| Compound | Symmetry | Case | Method | Remark | Result |
|---|---|---|---|---|---|
| Ni(acac)2 adsorbed on Al-terminated NiAl(100) | - | acac: acetylacetonate | detailed balance with unit sticking on rev-vdW-DF2 | this method missed its lab check on binding energies | log10(k_d/s⁻¹) for desorption at 200 °C -50.5; log10(k_d/s⁻¹) for desorption at 300 °C -38.0; log10(k_d/s⁻¹) for desorption at 400 °C -29.2 |
| amorphous gallium-zinc oxide (1:1 Ga:Zn) | - | Zn atom (bonded to 4 O; 3.83 Å from the defect) at interstitial H (charge +1; as a hydroxyl; nearest metals Ga at 2.4 Å, Zn at 2.6 Å, Ga at 2.7 Å, Zn at 2.9 Å and Ga at 3.1 Å) | r2SCAN | such values missed their lab check; a learned potential made the glass | ⁶⁷Zn quadrupole coupling constant (C_Q) 26.4 MHz; EFG asymmetry parameter η 0.14 |
| o-HfO2 | Pca21, #29 | nearest-neighbor Mg_Hf–Sc_Hf pair, charge 0, spin 1/2, about C1 symmetry, nucleus: O with 2 Hf at 2.12 to 2.16 Å and 1 Mg at 2.43 Å, with the most spin | r2SCAN on HSE06 geometries | a lower, rearranged state exists; the electron may be partly the host's own | ¹⁷O nuclear quadrupole coupling e²Qq/h -12.3 MHz; net spin within the atom's Voronoi cell 0.719 electrons |
| OH-terminated α-cristobalite SiO2(101) with 4.9 single Si-OH groups per nm² | - | band of the symmetric C-H stretch of CH3 bonded to Al (2 modes per cell) at the reacting site after the step O-SiMe3* + AlMe3 → O-AlMe2* + SiMe4 (earlier: SiMe3(NMe2) binds at O-H and loses NMe2 as HNMe2), computational cell 1.6 nm² in area | rev-vdW-DF2 | such values missed their lab check in r2SCAN+rVV10; the product may have lower forms | harmonic freq. (intensity-weighted avg.) 2904 cm⁻¹ |
| Ti2AlC | P63/mmc | Ir migration by the vacancy mechanism, on Al's site, paired with a vacancy of Al | PBEsol on r2SCAN geometries | not checked against measurements; activation energies built on it missed their lab check | migration barrier within the (001) plane 0.97 eV; maximum saddle-point energy of the dopant-moving jumps, with the lowest dopant–vacancy pair as zero 0.51 eV |
| surface reaction ZrF(a) → Zr(a) + F(a) on Si-terminated ZrSi2(021), indexed with c < a < b | - | - | optB88-vdW//rev-vdW-DF2 | this method puts whole depositions too far uphill | energy of reaction with all species adsorbed separately 0.91 eV |
| O vacancy with added 2 H near the interface of SiO2 on Si(001) (model 2) | - | distance from interface 1 into the Si: 0.8 Å | r2SCAN | one site in one model; shallow levels aren't counted | stable charge q for E_V ≤ E_F ≤ E_C of Si 0.00 e |
| amorphous indium-gallium oxide (1:5 In:Ga) | - | Ga atom (neighbours O at 1.90, 1.93, 1.94 and 1.99 Å; H at 1.67 Å; nearest metal Ga at 2.94 Å; 1.67 Å from the defect) at an O vacancy holding two H (charge 0; as two H on metals; the missing O was bonded to 3 Ga; nearest metals Ga at 2.0 Å, Ga at 2.1 Å, Ga at 2.5 Å, Ga at 3.4 Å and In at 3.5 Å) | LAK on r2SCAN geometries | such values missed their lab check; a learned potential made the glass | C_Q(⁷¹Ga) 15.3 MHz; EFG asymmetry parameter η 0.32 |
| bare Ir(111) | - | Al atom (in C2H6Al; bonded to 2 C, and to 3 Ir of the surface) of the adsorbed product of the step AlHMe2 → AlMe2* + H*, coverage 0.98 per nm² | r2SCAN+rVV10 | the product may have lower forms | smallest bond length d(Al–C) 1.94 Å; longest Al–C bond 2.32 Å; shortest adsorbate–surface Al–Ir distance 2.46 Å; largest Al(adsorbate)–Ir(surface) bond distance 2.61 Å; perpendicular height above the outermost heavy atom of the adsorbate-free substrate 2.0 Å |
| amorphous InGaZnO4 with 6.9 OH per nm² | - | O atom (in BClHO; bonded to H and B; donating an H bond to O) of the adsorbed product of the step O-BCl2* + H2O → O-BCl(OH)* + HCl (earlier: BCl3 binds at O-H and loses Cl as HCl), coverage 0.86 per nm² | r2SCAN ΔSCF on r2SCAN+rVV10 geometries | its lab check passed, but had no case like this; one small patch, and a learned potential made the glass; the surface is metastable, as it has a lower form; the product may have lower forms | O 1s binding energy (referenced to the vacuum level of the adsorbate-free surface, calibrated to one measured line) 536.83 eV; oxygen 1s core-electron binding energy shift (ΔCEBE) from the same level in the substrate 2.28 eV; O 1s CLS in the initial-state approximation, relative to the substrate peak 0.47 eV; relaxation contribution to the O 1s chemical shift with respect to the substrate peak 1.81 eV |
| inward migration of atomic hydrogen at the (10-10) surface of ruthenium | - | 7 H per cell (10.1 nm⁻²), the most weakly bound one diffusing from its most stable site in the first 2.15 Å to the most stable site 2.15–4.3 Å below the surface while the others stay on the surface, no tunneling | r2SCAN+rVV10 + harmonic transition-state theory on rescaled rev-vdW-DF2 geometries and vibrations | not checked against measurements; the saddle leads to a state with another adatom moved | decimal logarithm of the rate constant k in reciprocal seconds at 200 °C 5.2; decimal logarithm of the rate constant k in reciprocal seconds at 300 °C 6.5; decimal logarithm of the rate constant k in reciprocal seconds at 400 °C 7.5 |
| amorphous indium-gallium oxide (1:1 In:Ga) | - | O atom (bonded to 1 In and 3 Ga at 1.91 to 2.45 Å), sample 7, generated by quenching, no defect introduced | LAK on r2SCAN geometries | such values missed their lab check; a learned potential made the glass | ¹⁷O C_Q -3.33 MHz |